Relaxed structures from a DFT study of an adatom of Pt on free-standing monolayer 1T-ZrS2

They can include metastable forms and reference structures, such as a clean host or a free molecule. Learned potentials proposed many of the starting structures, and made any amorphous part.

A slab (PtS72Zr36, charge +2), relaxed in r2SCAN+rVV10:
109
Lattice="22.0701 0 0 -11.035 19.1132 0 0 0 19" pbc="T T F"
S 0.221 4.347 7.733
S 18.172 4.344 7.737
S 20.229 0.96 7.841
S 5.532 1.062 7.926
S 9.198 1.076 7.928
S 12.863 1.062 7.932
S 3.792 4.344 7.937
S 14.603 4.342 7.942
S 1.84 1.091 7.957
S 16.553 1.09 7.965
S 7.395 4.324 7.974
S 11.001 4.323 7.977
S -3.687 16.943 7.98
S 0.012 16.944 7.982
S -7.396 16.953 8.026
S 3.719 16.954 8.031
S -1.838 7.361 8.107
S 1.863 7.46 8.056
S 5.554 7.507 8.078
S 9.197 7.511 8.105
S 12.841 7.506 8.079
S 16.53 7.458 8.056
S -3.685 10.582 8.106
S 0.008 10.582 8.106
S 3.686 10.615 8.14
S 14.708 10.614 8.139
S -1.838 13.748 8.057
S 9.196 13.701 8.098
S -5.528 13.768 8.077
S 1.852 13.768 8.079
S 7.371 10.656 8.188
S 11.022 10.656 8.188
S 5.55 13.794 8.165
S 12.843 13.793 8.163
S 7.425 17.081 8.223
S 10.967 17.08 8.219
Zr -1.838 3.342 8.521
Zr 2.013 3.218 9.306
Zr 16.381 3.217 9.313
Zr 5.599 3.196 9.368
Zr 9.197 3.189 9.398
Zr 12.795 3.196 9.373
Zr 0.107 6.378 9.45
Zr 9.197 15.697 9.387
Zr -1.839 15.915 9.434
Zr -7.298 19.103 9.388
Zr -3.658 19.1 9.352
Zr -0.019 19.1 9.355
Zr 3.62 19.102 9.395
Zr 0.063 0.184 9.516
Zr 18.328 0.182 9.524
Zr 3.743 6.396 9.486
Zr 7.384 6.391 9.512
Zr 11.01 6.391 9.513
Zr 14.651 6.395 9.488
Zr 18.287 6.378 9.45
Zr -1.838 9.525 9.512
Zr -3.668 12.73 9.527
Zr -0.009 12.731 9.528
Zr -5.513 15.918 9.464
Zr 1.835 15.918 9.467
Zr -5.534 9.583 9.572
Zr 1.858 9.583 9.572
Zr 5.518 9.552 9.59
Zr 9.197 9.568 9.641
Zr 12.876 9.552 9.589
Zr -7.35 12.775 9.551
Zr 3.673 12.774 9.553
Zr -9.212 15.977 9.554
Zr 5.534 15.975 9.558
Zr 7.301 12.695 9.684
Zr 11.093 12.695 9.682
S -1.838 4.793 10.625
S 3.746 2.15 10.792
S 7.373 2.108 10.82
S 11.019 2.108 10.823
S 14.648 2.149 10.798
S -5.497 18.086 10.845
S -1.839 18.067 10.825
S 1.819 18.085 10.849
S 1.874 5.287 10.852
S 5.537 5.272 10.894
S 9.197 5.272 10.915
S 12.857 5.274 10.897
S 16.521 5.289 10.856
S -3.671 8.395 10.946
S -0.005 8.394 10.947
S -3.67 14.885 10.91
S -0.007 14.885 10.911
S -9.147 18.129 10.9
S 5.47 18.127 10.906
Pt 20.231 2.353 11.014
S 3.68 8.467 10.992
S 7.348 8.466 11.02
S 11.046 8.466 11.021
S 14.714 8.467 10.992
S -1.839 11.643 10.961
S -5.501 11.68 10.992
S 1.824 11.68 10.993
S -7.338 14.907 10.961
S 3.661 14.905 10.964
S 7.413 14.932 10.995
S 10.981 14.932 10.993
S 0.472 2.184 11.068
S 17.921 2.183 11.078
S 5.479 11.687 11.06
S 9.197 11.686 11.084
S 12.915 11.688 11.059
S 9.198 19.106 11.267

A slab (PtS72Zr36, charge +2), relaxed in r2SCAN+rVV10:
109
Lattice="22.0701 0 0 -11.035 19.1132 0 0 0 19" pbc="T T F"
S 20.221 1.072 7.632
S 1.903 1.111 7.768
S 0.098 4.284 7.772
S 7.376 16.89 7.765
S 11.029 16.916 7.765
S -7.338 16.983 7.819
S 5.55 1.109 7.9
S 9.202 1.105 7.925
S 12.871 1.101 7.907
S 16.563 1.143 7.873
S 18.33 4.205 7.875
S 3.722 4.276 7.936
S 14.636 4.296 7.938
S -1.831 7.427 7.863
S 1.892 7.428 7.933
S 16.521 7.42 7.908
S -3.687 10.608 7.868
S 0.027 10.608 7.882
S 3.716 10.597 7.95
S 14.683 10.595 7.924
S -5.521 13.791 7.861
S -1.83 13.802 7.862
S 1.863 13.79 7.88
S 5.549 13.764 7.927
S 9.196 13.753 7.928
S 12.853 13.757 7.896
S -3.666 17.005 7.862
S 0.006 17.007 7.866
S 3.689 16.99 7.858
S 7.355 4.278 8.005
S 11.008 4.28 7.995
S 5.533 7.428 8.022
S 9.183 7.442 8.048
S 12.834 7.444 7.995
S 7.37 10.609 8.019
S 11.01 10.608 8.002
Zr -1.735 3.269 9.012
Zr 7.342 18.983 9.007
Zr -11.008 19.1 9
Zr 1.935 3.211 9.262
Zr 16.432 3.258 9.303
Zr -3.676 6.405 9.304
Zr 0.022 6.425 9.321
Zr -5.518 9.571 9.327
Zr -1.841 9.573 9.289
Zr -7.341 12.745 9.32
Zr -3.672 12.744 9.3
Zr -0.003 12.747 9.307
Zr 9.224 15.83 9.252
Zr -9.16 15.924 9.259
Zr -5.498 15.919 9.282
Zr -1.835 15.926 9.3
Zr 1.826 15.925 9.286
Zr 5.484 15.886 9.315
Zr -7.334 19.088 9.263
Zr -3.671 19.103 9.323
Zr -0.009 19.111 9.327
Zr 3.654 19.098 9.3
Zr 5.555 3.171 9.427
Zr 9.191 3.187 9.427
Zr 12.823 3.194 9.412
Zr 14.684 6.415 9.412
Zr 1.845 9.574 9.355
Zr 12.873 9.562 9.425
Zr 3.669 12.733 9.35
Zr 11.07 12.718 9.423
Zr 3.696 6.397 9.46
Zr 7.36 6.374 9.496
Zr 11.018 6.384 9.483
Zr 5.526 9.553 9.452
Zr 9.197 9.556 9.492
Zr 7.343 12.716 9.453
S -1.82 5.21 10.648
S -9.252 18.085 10.613
S 5.617 18.087 10.642
S -0.065 2.012 10.674
S -3.658 8.48 10.75
S -1.838 11.676 10.741
S -7.358 14.893 10.728
S -3.677 14.868 10.734
S 0.009 14.872 10.739
S 11.037 14.936 10.749
S -5.538 18.042 10.731
S 1.866 18.046 10.747
S 9.261 18.167 10.669
S 3.621 2.089 10.755
S 7.349 2.08 10.838
S 11.035 2.088 10.834
S 14.71 2.092 10.782
S 1.794 5.249 10.771
S 16.579 5.334 10.783
S -0.02 8.484 10.766
S 14.746 8.518 10.834
S -5.5 11.688 10.758
S 1.824 11.693 10.782
S 12.91 11.714 10.835
S 3.681 14.893 10.761
S 7.39 14.939 10.764
S -1.833 18.036 10.758
S 5.493 5.283 10.888
S 9.194 5.287 10.908
S 12.89 5.303 10.866
S 3.644 8.508 10.862
S 7.342 8.507 10.919
S 11.055 8.512 10.906
S 5.493 11.709 10.859
S 9.208 11.719 10.883
Pt 19.727 1.355 11.001
S 17.907 2.41 11.368

A slab (PtS72Zr36, charge +2, net moment 2 μB), relaxed in r2SCAN+rVV10:
109
Lattice="22.0701 0 0 -11.035 19.1132 0 0 0 19" pbc="T T F"
S 1.832 1.065 7.826
S 5.515 1.08 7.85
S 9.198 1.08 7.844
S 12.88 1.081 7.846
S 16.565 1.065 7.819
S 20.235 1.063 7.802
S 0 4.24 7.825
S 18.399 4.24 7.822
S 3.706 4.263 7.837
S 14.689 4.265 7.833
S -1.836 7.422 7.832
S 1.855 7.422 7.849
S 16.542 7.423 7.849
S -3.679 10.613 7.822
S 0.006 10.613 7.821
S 3.696 10.611 7.845
S 14.701 10.612 7.846
S -5.523 13.806 7.822
S -1.837 13.805 7.813
S 1.849 13.805 7.819
S 5.537 13.799 7.847
S 9.199 13.773 7.833
S 12.861 13.8 7.85
S -7.364 16.998 7.833
S -3.681 16.997 7.821
S 0.006 16.997 7.819
S 3.69 16.997 7.828
S 7.365 16.999 7.818
S 11.033 17 7.822
S 7.358 4.258 7.879
S 11.038 4.259 7.878
S 5.528 7.429 7.879
S 9.198 7.435 7.898
S 12.869 7.429 7.879
S 7.368 10.615 7.879
S 11.029 10.615 7.88
Zr -1.836 3.232 9.199
Zr 1.918 3.232 9.209
Zr 16.476 3.233 9.2
Zr 9.199 15.838 9.198
Zr -10.994 19.092 9.201
Zr 7.32 19.09 9.193
Zr 5.553 3.183 9.327
Zr 9.198 3.189 9.307
Zr 12.842 3.183 9.325
Zr -3.681 6.401 9.276
Zr 0.007 6.401 9.277
Zr 3.694 6.403 9.327
Zr 7.365 6.376 9.342
Zr 11.031 6.376 9.341
Zr 14.702 6.404 9.326
Zr -5.511 9.571 9.267
Zr -1.836 9.569 9.259
Zr 1.838 9.571 9.266
Zr 5.522 9.556 9.308
Zr 9.198 9.551 9.343
Zr 12.875 9.557 9.31
Zr -7.341 12.741 9.267
Zr -3.671 12.746 9.255
Zr -0.002 12.747 9.254
Zr 3.668 12.74 9.265
Zr 7.338 12.716 9.325
Zr 11.058 12.716 9.327
Zr -9.171 15.91 9.276
Zr -5.506 15.923 9.259
Zr -1.837 15.924 9.253
Zr 1.832 15.923 9.255
Zr 5.497 15.91 9.273
Zr -7.327 19.104 9.28
Zr -3.668 19.106 9.266
Zr -0.008 19.105 9.264
Zr 3.652 19.105 9.272
S 3.657 2.127 10.712
S 7.361 2.105 10.742
S 11.037 2.104 10.741
S 14.743 2.126 10.705
S -1.837 5.273 10.702
S 1.83 5.289 10.711
S 16.567 5.285 10.707
S -3.67 8.494 10.711
S -0.003 8.495 10.711
S 3.664 8.508 10.743
S 14.733 8.506 10.743
S -5.507 11.686 10.706
S -1.836 11.683 10.696
S 1.835 11.687 10.704
S 5.502 11.692 10.742
S 12.894 11.691 10.743
S -7.353 14.874 10.712
S -3.675 14.867 10.697
S 0.002 14.867 10.695
S 3.68 14.874 10.708
S 7.374 14.891 10.705
S 11.021 14.89 10.707
S -5.519 18.048 10.712
S -1.836 18.044 10.704
S 1.847 18.049 10.708
S -9.226 18.071 10.703
S 5.552 18.071 10.698
S 0.11 2.188 10.84
S 18.286 2.184 10.836
S 5.51 5.304 10.758
S 9.198 5.298 10.768
S 12.888 5.303 10.757
S 7.348 8.502 10.769
S 11.048 8.502 10.769
S 9.198 11.695 10.758
S 9.194 17.928 10.836
Pt 20.234 1.063 11.198

A slab (PtS72Zr36, charge +2), relaxed in r2SCAN+rVV10:
109
Lattice="22.0701 0 0 -11.035 19.1132 0 0 0 19" pbc="T T F"
S 11.028 16.697 7.562
S 1.889 1.215 7.858
S 20.177 1.214 7.857
S 9.191 13.676 7.924
S 12.867 13.665 7.895
S -7.363 17.008 7.901
S 5.553 1.142 8.027
S 16.522 1.135 8.039
S -1.846 7.434 8.027
S -3.691 10.604 8
S 0.011 10.621 8.003
S 3.704 10.604 8.039
S 14.694 10.564 8.027
S -5.525 13.784 7.952
S -1.832 13.819 7.977
S 1.854 13.82 7.996
S 5.536 13.789 7.999
S -3.667 17.032 7.987
S 0.011 17.029 8.027
S 3.687 17.03 8.017
S 7.38 17.013 7.952
S 9.198 1.093 8.098
S 12.884 1.088 8.103
S 0.007 4.218 8.103
S 14.719 4.239 8.144
S 3.662 4.257 8.147
S 18.394 4.26 8.114
S 1.862 7.428 8.056
S 5.538 7.41 8.121
S 9.191 7.386 8.149
S 12.862 7.384 8.128
S 16.519 7.414 8.075
S 11.025 10.523 8.053
S 7.366 10.569 8.069
S 7.345 4.245 8.163
S 11.033 4.238 8.158
Zr 11.034 18.918 8.561
Zr 9.205 15.778 9.246
Zr 12.885 15.783 9.203
Zr 3.724 0.028 9.294
Zr 18.348 0.044 9.32
Zr -1.839 9.584 9.443
Zr -3.669 12.744 9.397
Zr 3.674 12.745 9.436
Zr 11.04 12.655 9.429
Zr 14.738 12.691 9.414
Zr 0.003 12.752 9.422
Zr -5.501 15.915 9.355
Zr -1.832 15.927 9.424
Zr 1.84 15.927 9.442
Zr 5.511 15.92 9.402
Zr 11.036 0.001 9.518
Zr -1.862 3.265 9.537
Zr -3.688 6.413 9.497
Zr -0.005 6.427 9.464
Zr 3.686 6.405 9.548
Zr 12.876 9.523 9.526
Zr -5.513 9.552 9.477
Zr 1.838 9.581 9.465
Zr 5.513 9.55 9.527
Zr 7.337 12.692 9.464
Zr -3.665 19.108 9.497
Zr 3.667 19.11 9.521
Zr 5.532 3.203 9.607
Zr 9.198 3.182 9.596
Zr 12.869 3.185 9.59
Zr 16.531 3.215 9.596
Zr 1.853 3.251 9.565
Zr 7.363 6.368 9.614
Zr 11.034 6.356 9.609
Zr 14.705 6.373 9.582
Zr 9.195 9.523 9.552
S -9.387 18.024 10.573
S 9.427 18.07 10.59
S 11.052 14.88 10.73
S -7.419 14.894 10.757
S -3.712 14.879 10.833
S 7.437 14.902 10.802
S -5.61 18.035 10.815
S 5.617 18.052 10.848
S 3.617 2.014 10.91
S 18.456 2.043 10.909
S -1.848 5.381 10.939
S -3.663 8.535 10.918
S -0.008 8.525 10.904
S -5.511 11.71 10.874
S -1.843 11.71 10.864
S 1.836 11.711 10.884
S 5.513 11.711 10.92
S 9.207 11.701 10.917
S 12.884 11.701 10.893
S -0.002 14.873 10.87
S 3.712 14.884 10.868
S -1.858 18.023 10.918
S 1.857 18.027 10.932
S 7.334 2.077 11.001
S 11.037 2.089 11.008
S 14.74 2.093 11.003
S 5.485 5.307 11.026
S 9.191 5.292 11.046
S 12.888 5.299 11.033
S 16.585 5.326 10.996
S 1.817 5.354 10.967
S 3.653 8.529 10.958
S 7.342 8.513 11.004
S 11.044 8.505 11.003
S 14.736 8.518 10.969
Pt 0.043 0.516 11.107
S -0.047 2.686 11.438

A slab (PtS72Zr36), relaxed in r2SCAN+rVV10:
109
Lattice="22.0701 0 0 -11.035 19.1132 0 0 0 19" pbc="T T F"
S 9.189 1.05 7.75
S 7.343 4.245 7.747
S 11.036 4.247 7.731
S 5.494 1.046 7.792
S 12.887 1.048 7.755
S 16.577 1.046 7.802
S -0.001 4.232 7.816
S 3.659 4.238 7.786
S 14.728 4.245 7.751
S 18.411 4.238 7.79
S -1.834 7.432 7.782
S 1.834 7.433 7.781
S 5.506 7.443 7.765
S 9.192 7.45 7.751
S 12.88 7.448 7.752
S 16.564 7.441 7.767
S -3.678 10.626 7.787
S 0.001 10.62 7.782
S 3.68 10.629 7.789
S 7.356 10.646 7.801
S 11.035 10.647 7.803
S 14.715 10.642 7.797
S -5.53 13.81 7.826
S -1.843 13.799 7.788
S 1.847 13.801 7.793
S 5.534 13.814 7.837
S -3.696 16.975 7.793
S 0.004 16.974 7.771
S 3.702 16.976 7.805
S 1.808 1.036 7.863
S 20.261 1.036 7.867
S 9.201 13.841 7.876
S 12.871 13.84 7.873
S -7.392 16.972 7.867
S 7.392 16.973 7.878
S 11.036 16.986 7.885
Zr 7.359 -0.002 9.216
Zr 11.037 0.001 9.188
Zr 14.714 -0.001 9.228
Zr 5.517 3.187 9.215
Zr 9.196 3.186 9.17
Zr 12.874 3.186 9.174
Zr 16.553 3.188 9.22
Zr -3.678 6.373 9.217
Zr 0.001 6.37 9.23
Zr 3.679 6.373 9.213
Zr 7.359 6.371 9.182
Zr 11.035 6.371 9.172
Zr 14.713 6.37 9.185
Zr -5.516 9.555 9.221
Zr -1.837 9.557 9.221
Zr 1.84 9.557 9.22
Zr 5.518 9.555 9.222
Zr 9.195 9.557 9.224
Zr 12.876 9.555 9.223
Zr -3.677 12.742 9.239
Zr 0.001 12.741 9.226
Zr 3.68 12.744 9.244
Zr -1.836 15.928 9.22
Zr 1.839 15.927 9.228
Zr 3.682 -0.001 9.257
Zr 18.393 0.001 9.266
Zr 1.847 3.187 9.26
Zr 20.225 3.188 9.264
Zr 7.358 12.736 9.286
Zr 11.037 12.741 9.268
Zr 14.714 12.734 9.276
Zr -5.51 15.93 9.271
Zr 5.514 15.932 9.287
Zr 0.002 0.005 9.366
Zr -9.189 15.925 9.368
Zr 9.196 15.924 9.368
S 7.373 2.134 10.637
S 11.034 2.131 10.617
S 14.697 2.137 10.644
S 5.529 5.317 10.641
S 9.2 5.306 10.614
S 12.869 5.306 10.617
S 16.542 5.319 10.645
S 7.355 8.476 10.648
S 11.036 8.473 10.644
S 14.716 8.478 10.648
S -1.826 18.058 10.646
S 0.002 2.154 10.74
S 3.705 2.155 10.685
S 18.367 2.158 10.692
S -1.844 5.327 10.678
S 1.846 5.326 10.675
S -3.677 8.493 10.66
S 0.001 8.499 10.663
S 3.678 8.492 10.659
S 9.187 11.64 10.7
S 12.889 11.64 10.697
S -5.503 11.664 10.687
S -1.833 11.675 10.669
S 1.834 11.674 10.67
S 5.505 11.663 10.692
S -7.329 14.853 10.748
S -3.658 14.863 10.684
S -0.002 14.866 10.665
S 3.658 14.862 10.694
S -5.478 18.062 10.689
S 1.825 18.059 10.653
S 5.481 18.065 10.702
S 7.338 14.854 10.757
S 11.038 14.702 10.859
S -9.052 18.136 10.85
S 9.058 18.136 10.854
Pt 11.04 16.991 11.269

A slab (PtS72Zr36), relaxed in r2SCAN+rVV10:
109
Lattice="22.0701 0 0 -11.035 19.1132 0 0 0 19" pbc="T T F"
S 9.182 7.404 7.727
S 12.877 7.403 7.715
S -3.664 10.614 7.718
S -0.005 10.625 7.738
S 3.67 10.627 7.728
S 7.349 10.61 7.703
S 11.029 10.597 7.686
S 14.722 10.601 7.687
S -5.508 13.813 7.699
S -1.832 13.825 7.727
S 1.839 13.838 7.745
S 5.512 13.838 7.745
S 9.183 13.789 7.707
S 12.875 13.781 7.687
S 11.008 16.86 7.663
S -3.674 17.014 7.749
S 12.901 1.047 7.809
S 5.473 1.079 7.834
S 9.188 1.057 7.783
S 7.321 4.223 7.8
S 11.03 4.219 7.762
S 14.723 4.225 7.782
S -1.822 7.408 7.799
S 1.819 7.412 7.801
S 5.51 7.418 7.758
S 16.571 7.409 7.752
S -7.361 17.03 7.761
S 0.013 17.004 7.773
S 3.692 17.024 7.812
S 16.627 1.029 7.913
S 20.182 1.147 7.913
S 1.798 1.178 7.941
S 3.627 4.24 7.915
S 7.364 17.075 7.87
S -0.031 4.16 8.035
S 18.502 4.19 7.957
Zr 11.047 18.941 8.972
Zr 9.198 9.541 9.14
Zr 12.878 9.537 9.121
Zr -3.673 12.743 9.148
Zr 11.043 12.704 9.143
Zr 14.728 12.71 9.117
Zr -5.512 15.923 9.15
Zr 7.353 0.003 9.218
Zr 11.045 0.001 9.229
Zr 9.2 3.184 9.215
Zr 12.882 3.178 9.229
Zr 16.568 3.194 9.231
Zr 18.388 6.346 9.248
Zr 3.69 6.409 9.247
Zr 7.361 6.371 9.207
Zr 11.039 6.361 9.167
Zr 14.719 6.368 9.191
Zr -5.506 9.541 9.153
Zr -1.849 9.563 9.194
Zr 1.832 9.575 9.176
Zr 5.512 9.559 9.159
Zr 7.333 12.711 9.151
Zr 0 12.752 9.168
Zr 3.671 12.759 9.163
Zr 9.151 15.833 9.174
Zr -1.834 15.933 9.193
Zr 1.846 15.942 9.229
Zr 12.9 15.858 9.165
Zr 5.522 15.953 9.226
Zr 14.744 0.02 9.297
Zr 5.525 3.188 9.302
Zr -0.021 6.402 9.287
Zr -7.366 19.098 9.305
Zr 18.481 0.046 9.491
Zr 1.864 3.283 9.486
Zr -1.77 3.152 9.661
S 9.206 5.32 10.636
S 12.864 5.328 10.631
S -3.696 8.548 10.636
S 7.363 8.515 10.606
S 11.039 8.501 10.583
S 14.704 8.514 10.593
S 3.688 8.557 10.64
S -5.523 11.687 10.579
S -1.846 11.704 10.609
S 1.838 11.7 10.612
S 5.516 11.68 10.603
S 9.198 11.661 10.578
S 12.884 11.662 10.567
S -7.349 14.83 10.588
S 3.677 14.848 10.647
S 7.356 14.804 10.634
S 11.049 14.803 10.592
S -3.69 14.858 10.603
S -0.011 14.861 10.634
S -9.251 17.977 10.599
S 7.377 2.111 10.688
S 11.026 2.127 10.663
S 14.685 2.146 10.701
S 5.54 5.345 10.69
S 16.517 5.346 10.675
S 0.001 8.563 10.663
S -5.513 18.009 10.663
S -1.849 18.042 10.651
S 1.82 18.044 10.687
S 3.722 2.086 10.78
S -1.874 5.471 10.8
S 1.88 5.465 10.779
S 9.183 17.826 10.802
S 5.497 18.013 10.755
S 18.237 2.18 10.88
Pt 21.084 0.827 11.133
S 0.114 2.778 11.337

A slab (PtS72Zr36, charge +1, net moment 1 μB), relaxed in r2SCAN+rVV10:
109
Lattice="22.0701 0 0 -11.035 19.1132 0 0 0 19" pbc="T T F"
S 1.82 1.052 7.824
S 5.511 1.066 7.799
S 9.197 1.063 7.781
S 12.888 1.062 7.799
S 16.577 1.065 7.839
S 20.227 1.068 7.828
S -0.017 4.233 7.846
S 3.671 4.247 7.814
S 18.405 4.227 7.841
S 7.346 4.254 7.797
S 11.034 4.252 7.786
S 14.711 4.251 7.797
S -1.834 7.417 7.825
S 1.834 7.42 7.829
S 5.504 7.432 7.815
S 9.186 7.442 7.799
S 12.873 7.435 7.787
S 16.561 7.423 7.801
S -3.67 10.613 7.79
S 0.004 10.613 7.804
S 3.68 10.62 7.812
S 7.353 10.634 7.816
S 11.026 10.628 7.798
S 14.714 10.619 7.782
S -5.514 13.806 7.784
S -1.831 13.801 7.788
S 1.848 13.806 7.803
S 5.528 13.818 7.83
S 9.194 13.813 7.812
S 12.869 13.811 7.8
S -7.361 16.994 7.804
S -3.677 16.988 7.784
S 0.01 16.987 7.79
S 3.696 16.996 7.824
S 7.361 17.013 7.844
S 11.037 17.014 7.824
Zr 11.028 -0.001 9.22
Zr 1.878 3.198 9.226
Zr 9.194 3.189 9.219
Zr 12.852 3.187 9.243
Zr 16.501 3.217 9.228
Zr 7.36 6.372 9.248
Zr 11.029 6.376 9.229
Zr 14.702 6.392 9.244
Zr -5.517 9.566 9.221
Zr -1.839 9.562 9.24
Zr 1.838 9.564 9.248
Zr 9.197 9.556 9.248
Zr 12.872 9.558 9.22
Zr -7.346 12.743 9.22
Zr -3.674 12.745 9.225
Zr -0.001 12.745 9.237
Zr 3.673 12.743 9.248
Zr -9.181 15.918 9.249
Zr -5.51 15.926 9.227
Zr -1.837 15.926 9.224
Zr 1.836 15.929 9.24
Zr 9.208 15.886 9.222
Zr -7.34 19.109 9.249
Zr -3.672 19.108 9.22
Zr 14.693 0 9.263
Zr -1.839 3.215 9.265
Zr 5.535 3.178 9.258
Zr -3.687 6.392 9.264
Zr 0.005 6.387 9.282
Zr 3.685 6.385 9.281
Zr 5.52 9.556 9.25
Zr 7.347 12.731 9.281
Zr 11.053 12.731 9.259
Zr 5.508 15.92 9.283
Zr -11.016 19.104 9.275
Zr 7.334 19.101 9.259
S 3.694 2.122 10.684
S 7.37 2.116 10.673
S 11.025 2.122 10.668
S 14.688 2.134 10.685
S -1.848 5.303 10.718
S 1.843 5.296 10.703
S 5.524 5.306 10.693
S 9.199 5.306 10.671
S 12.866 5.316 10.671
S 16.533 5.327 10.686
S -3.685 8.506 10.684
S -0.004 8.504 10.699
S 3.677 8.503 10.7
S 7.358 8.496 10.687
S 11.041 8.497 10.672
S 14.712 8.507 10.669
S -5.515 11.681 10.664
S -1.841 11.684 10.675
S 1.836 11.684 10.686
S 5.511 11.681 10.7
S 9.204 11.68 10.693
S 12.889 11.676 10.673
S -7.346 14.861 10.674
S -3.674 14.865 10.666
S -0.003 14.869 10.674
S 3.67 14.868 10.699
S 7.373 14.873 10.702
S 11.044 14.858 10.685
S -5.506 18.048 10.674
S -9.19 18.05 10.703
S -1.837 18.052 10.663
S 1.829 18.055 10.684
S 5.523 18.067 10.716
S 0.12 2.151 10.812
S 9.231 17.942 10.805
S 18.213 2.229 10.885
Pt 20.153 1.112 11.219

A slab (PtS72Zr36, charge +1, net moment 1 μB), relaxed in r2SCAN+rVV10:
109
Lattice="22.0701 0 0 -11.035 19.1132 0 0 0 19" pbc="T T F"
S 11.036 16.748 7.576
S 9.194 13.72 7.839
S 12.877 13.718 7.834
S 1.896 1.228 7.863
S 20.178 1.227 7.863
S -3.683 10.6 7.919
S 0.003 10.611 7.92
S 3.687 10.6 7.925
S 7.365 10.577 7.933
S 11.035 10.552 7.93
S 14.707 10.576 7.927
S -5.518 13.789 7.873
S -1.836 13.815 7.892
S 1.843 13.815 7.895
S 5.522 13.79 7.881
S -7.354 17.012 7.851
S -3.669 17.025 7.905
S 0.003 17.02 7.926
S 3.675 17.024 7.909
S 7.359 17.012 7.858
S 5.531 1.12 7.962
S 9.195 1.084 7.986
S 12.88 1.083 7.987
S 16.543 1.118 7.964
S 7.339 4.236 8.038
S 11.036 4.235 8.025
S 14.734 4.235 8.035
S -1.836 7.415 7.973
S 1.841 7.414 7.977
S 5.53 7.41 7.995
S 9.196 7.392 8.004
S 12.875 7.392 8.001
S 16.542 7.41 7.989
S 0.003 4.185 8.12
S 3.631 4.234 8.101
S 18.44 4.235 8.095
Zr 11.037 18.956 8.632
Zr 9.186 15.831 9.212
Zr 12.89 15.832 9.205
Zr 3.701 0.008 9.294
Zr 18.375 0.008 9.298
Zr -3.672 12.742 9.321
Zr 0.002 12.746 9.331
Zr 3.675 12.742 9.328
Zr 7.343 12.703 9.332
Zr 11.037 12.688 9.32
Zr 14.73 12.703 9.324
Zr -5.503 15.919 9.288
Zr -1.834 15.928 9.34
Zr 1.838 15.928 9.344
Zr 5.508 15.92 9.295
Zr 7.362 0 9.403
Zr 11.037 0.001 9.409
Zr 14.712 0.001 9.406
Zr -3.68 6.385 9.44
Zr 0.001 6.411 9.43
Zr 3.683 6.383 9.446
Zr -5.51 9.548 9.387
Zr 5.513 9.547 9.394
Zr 9.197 9.534 9.405
Zr 12.877 9.533 9.401
Zr -1.84 9.572 9.372
Zr 1.843 9.571 9.376
Zr 5.521 3.2 9.497
Zr 9.197 3.182 9.466
Zr 12.875 3.183 9.464
Zr 16.55 3.199 9.497
Zr 7.361 6.37 9.469
Zr 11.037 6.359 9.464
Zr 14.712 6.37 9.465
Zr -1.828 3.22 9.615
Zr 1.826 3.216 9.624
S -9.335 18.027 10.585
S 9.345 18.035 10.587
S -7.392 14.88 10.708
S 7.398 14.881 10.715
S 11.039 14.874 10.68
S -3.673 8.542 10.842
S 0 8.54 10.838
S 3.675 8.541 10.848
S -5.516 11.707 10.786
S -1.84 11.71 10.783
S 1.842 11.71 10.787
S 5.519 11.707 10.793
S 9.201 11.697 10.791
S 12.876 11.697 10.787
S -3.7 14.873 10.758
S 0.001 14.87 10.778
S 3.703 14.874 10.764
S -5.569 18.024 10.764
S -1.849 18.028 10.822
S 1.852 18.029 10.824
S 5.574 18.027 10.769
S 3.672 2.02 10.891
S 18.403 2.025 10.89
S 7.354 2.088 10.893
S 11.037 2.097 10.886
S 14.72 2.09 10.894
S 5.513 5.318 10.914
S 9.196 5.302 10.906
S 12.878 5.302 10.904
S 16.559 5.32 10.91
S -1.855 5.415 10.923
S 1.854 5.412 10.927
S 7.352 8.516 10.863
S 11.038 8.507 10.864
S 14.722 8.517 10.858
Pt 0.013 0.543 11.114
S -0.006 2.743 11.424
